## NaPO3NH3 (monosodium phosphoramidate) [P63], vacancy on the O sublattice
r2SCAN with HSE06 band edges results
remark: further charges may be stable
(1+/0) thermodynamic transition level above the valence band edge: 2.32 eV
(1+/0) thermodynamic transition level below the conduction band edge: 4.74 eV

## hexagonal lanthanum oxide [P-3m1], complex of Y at the La position and a vacancy on the O sublattice
PBE0 results
(2+/1+) thermodynamic transition level above the valence band edge: 4.32 eV
(1+/0) thermodynamic transition level above the valence band edge: 4.54 eV
(0/2−) thermodynamic transition level above the valence band edge: 5.49 eV

## sphalerite zinc selenide, La at the Zn position
HSE06 hybrid DFT results
(1+/0) thermodynamic transition level above the valence band edge: 2.40 eV
(1+/0) thermodynamic transition level below the conduction band edge: 0.02 eV

## TeO2 (tellurium dioxide) [C2/c], Sn at the Te position
r2SCAN+rVV10 with HSE06 band edges results
remark: further charges may be stable
(0/1−) thermodynamic transition level above the valence band edge: 1.81 eV
(0/1−) thermodynamic transition level below the conduction band edge: 1.96 eV
(1−/2−) thermodynamic transition level above the valence band edge: 2.35 eV
(1−/2−) thermodynamic transition level below the conduction band edge: 1.42 eV

## indium aluminum nitride (In2AlN3) [Cmc21], N-on-Al antisite
DD-RSH-CAM results
remark: further charges may be stable
(2+/1+) thermodynamic transition level above the valence band edge: 1.09 eV
(2+/1+) thermodynamic transition level below the conduction band edge: 1.23 eV

## monoclinic zirconia, complex of Ca at the Zr position and Ge at the Zr position
PBE0 results
(2−/4−) thermodynamic transition level above the valence band edge: 4.53 eV

## yttrium silver selenide (YAgSe2) [P212121], Br at the Se position, site at 0.23 0.59 0.73, multiplicity 4, Wyckoff letter a
r2SCAN with HSE06 band edges results
(1+/0) thermodynamic transition level above the valence band edge: 2.00 eV
(1+/0) thermodynamic transition level below the conduction band edge: 0.05 eV

## I-copper tungsten sulfide, Cl at the S position
r2SCAN+rVV10 with HSE06 band edges results
(1+/0) thermodynamic transition level above the valence band edge: 1.34 eV
(1+/0) thermodynamic transition level below the conduction band edge: 0.99 eV
(0/1−) thermodynamic transition level above the valence band edge: 2.30 eV
(0/1−) thermodynamic transition level below the conduction band edge: 0.03 eV

## Ba3SnP3 [P21/c], C on P's site, site 4e at 0.17 0.13 0.43
HSE06 hybrid DFT results
(1+/0) thermodynamic transition level above the valence band edge: 0.22 eV
(1+/0) thermodynamic transition level below the conduction band edge: 1.16 eV
(0/1−) thermodynamic transition level above the valence band edge: 0.38 eV
(0/1−) thermodynamic transition level below the conduction band edge: 1.00 eV

## lanthanum magnesium niobium nitride (LaMg2NbN4) [Pmn21], vacancy on the Nb sublattice
DD-RSH-CAM results
remark: further charges may be stable
(3+/1+) thermodynamic transition level above the valence band edge: 1.66 eV
(3+/1+) thermodynamic transition level below the conduction band edge: 2.30 eV
(1+/0) thermodynamic transition level above the valence band edge: 2.66 eV
(1+/0) thermodynamic transition level below the conduction band edge: 1.30 eV
(0/1−) thermodynamic transition level above the valence band edge: 2.68 eV
(0/1−) thermodynamic transition level below the conduction band edge: 1.28 eV

## columbite-type magnesium niobate, Nb-on-Mg antisite
HSE06 hybrid DFT results
remark: further charges may be stable
(3+/2+) thermodynamic transition level above the valence band edge: 3.43 eV
(3+/2+) thermodynamic transition level below the conduction band edge: 1.87 eV
(2+/1+) thermodynamic transition level above the valence band edge: 3.97 eV
(2+/1+) thermodynamic transition level below the conduction band edge: 1.34 eV
(1+/0) thermodynamic transition level above the valence band edge: 4.33 eV
(1+/0) thermodynamic transition level below the conduction band edge: 0.98 eV

## CaMg2As2 [P-3m1], Ca vacancy
HSE06 hybrid DFT results
(0/1−) thermodynamic transition level above the valence band edge: 0.03 eV
(0/1−) thermodynamic transition level below the conduction band edge: 1.88 eV
(1−/2−) thermodynamic transition level above the valence band edge: 0.11 eV
(1−/2−) thermodynamic transition level below the conduction band edge: 1.80 eV